{"formula": "the aqueous oxidation of the Ge-Si bond of Ge(OH)3-SiH3 (a cluster model of SiGe) by H2O2 with F⁻", "case": "3 further explicit waters, etchant at 1 mol/L, its parts already together, multistep oxidation", "xc": "ωB97M-V/SMD//B3LYP-D4", "remark": "this method missed its lab check", "electronic energy of the third intermediate relative to the separated reactants (with the bond broken and nothing in its place) [kJ/mol]": -114.2, "electronic energy of the fourth saddle point (Si–F dissociation step) relative to the separated-reactant asymptote [kJ/mol]": -60.8, "electronic energy of the fourth intermediate relative to the separated reactants (with the bond broken and nothing in its place) [kJ/mol]": -79.9, "electronic energy of the fifth transition state relative to the separated reactants (Ge-O forms, O-O breaks and H transfer) [kJ/mol]": -10.1, "Eel(product complex) − Eel(separated reactants) [kJ/mol]": -520.1}
{"formula": "aqueous reaction Ga(OH)2(H2O)-OSi(OH)3 + H3PO4 (Ga–O cleavage, Ga silicate cluster model)", "case": "3 additional explicit water molecules, 1 M etchant, pathway in which the metal first binds the incoming group", "xc": "ωB97M-V/SMD//B3LYP-D4", "remark": "this method missed its lab check; includes the metal's uptake of water; the metal may hold too few waters; forms with a further bridge, which can be much lower, were left out", "electronic reaction energy from the separated reactants to the third intermediate, bond whole, new non-water group on the metal [kJ/mol]": -112.6, "electronic energy of the fourth saddle point (Ga–O dissociation step) relative to the separated-reactant asymptote [kJ/mol]": -94.2, "Eel(product complex) − Eel(separated reactants) [kJ/mol]": -107.1}
{"formula": "the aqueous cleavage of the Si-O bond of Si(OH)2-O in the ring Si(OH)2O(SiH2O)3 (a cluster model of SiO2) by HF", "case": "3 further explicit waters, etchant at 1 mol/L, associative path", "xc": "ωB97M-V/SMD//B3LYP-D4", "remark": "this method missed its lab check", "electronic energy of the adduct (third intermediate) referenced to the infinitely separated reactants [kJ/mol]": -25.6, "electronic energy of the fourth saddle point (Si–O dissociation step) relative to the separated-reactant asymptote [kJ/mol]": -23.3}
{"formula": "aqueous-phase Si–O bond scission in the SiO2 cluster model SiF3-OSiH3 by CH3COOH", "case": "with 3 extra explicit water molecules and 1 M etchant, via an associative route", "xc": "ωB97M-V/SMD//B3LYP-D4", "remark": "this method missed its lab check", "electronic energy of the adduct (third intermediate) referenced to the infinitely separated reactants [kJ/mol]": -33.3, "electronic energy of the fourth saddle point (Si–O dissociation step) relative to the separated-reactant asymptote [kJ/mol]": -11.6, "Eel(product complex) − Eel(separated reactants) [kJ/mol]": -33.0}
{"formula": "the aqueous cleavage of the Si-O bond of SiF3-OGa(OH)2(H2O) (a cluster model of a silicate of Ga) by HF", "case": "3 further explicit waters, etchant at 1 mol/L, associative path", "xc": "ωB97M-V/SMD//B3LYP-D4", "remark": "this method missed its lab check; includes the metal's uptake of water; the metal may hold too few waters; forms with a further bridge, which can be much lower, were left out", "electronic energy of the adduct (third intermediate) referenced to the infinitely separated reactants [kJ/mol]": -115.1, "ΔE_elec(separated reactants → TS4, H transfer) [kJ/mol]": -108.6, "electronic energy change from the separate reactants to the fourth intermediate (adduct) [kJ/mol]": -111.1, "electronic energy change from the separated reactants to the fifth transition state (silicon–oxygen bond cleavage) [kJ/mol]": -82.0, "Eel(product complex) − Eel(separated reactants) [kJ/mol]": -95.4}
{"formula": "the aqueous cleavage of the Si-N bond of Si(NH2)2(OH)-N(SiH3)2 (a cluster model of silicon nitride) by H3PO4 with H3O⁺", "case": "3 further explicit waters, etchant at 1 mol/L, its parts already together, associative path", "xc": "ωB97M-V/SMD//B3LYP-D4", "remark": "this method missed its lab check", "electronic energy of the adduct (third intermediate) referenced to the infinitely separated reactants [kJ/mol]": -150.7, "ΔE_elec(separated reactants → TS4, H transfer) [kJ/mol]": -119.6, "electronic energy change from the separate reactants to the fourth intermediate (adduct) [kJ/mol]": -176.5, "electronic energy change from the separated reactants to the fifth transition state (silicon–nitrogen bond cleavage) [kJ/mol]": -151.7, "Eel(product complex) − Eel(separated reactants) [kJ/mol]": -200.4}